First-principles data

[r²SCAN] KBi5S8 in C2/m, (40-1) face: surface energy = 0.19 J/m2
[r²SCAN] Rb2Mg2S3 in C2/m, (111) surface: surface energy = 0.32 J/m2
[r²SCAN] CuAu-I-type MnPd, (212) face: surface energy = 1.85 J/m2
[r²SCAN] zircon-type ZrSiO4, (310) face: surface energy = 1.30 J/m2
[r²SCAN] CrOs3 in P63/mmc, (20-21) face: surface energy = 3.27 J/m2
[r2SCAN+rVV10] Sc2Se3 in Fddd, (001) surface: surface energy = 0.63 J/m2
[r²SCAN] ScNi4Au in F-43m, (311) surface: surface energy = 2.03 J/m2
[r²SCAN] Mg4HgS5 in I4/m, (100) surface: surface energy = 0.52 J/m2
[r2SCAN+U] Ni7O8 in Fm-3m, (211) face: surface energy = 2.08 J/m2
[r²SCAN] Mn2FeSn3 in Cmmm, (010) face: surface energy = 1.10 J/m2
[r²SCAN] BaSO4 in I41/amd, (114) face (remark: perhaps lowered by a distortion): surface energy = 0.48 J/m2
[r²SCAN] Ti2MnCu in Fm-3m, (111) face, no spin: surface energy = 2.33 J/m2
[r²SCAN] CsSbO2 in C2/c, (021) surface: surface energy = 0.26 J/m2
[r²SCAN] Sc4NiAu3 in P4/mmm, (001) face, no spin: surface energy = 1.51 J/m2
[r²SCAN] hexagonal Co2Ge in P63/mmc, (0001) surface (remark: perhaps lowered by a distortion): surface energy = 1.24 J/m2
[r²SCAN] YMgCo2Ni2 in Imm2, (011) surface: surface energy = 1.74 J/m2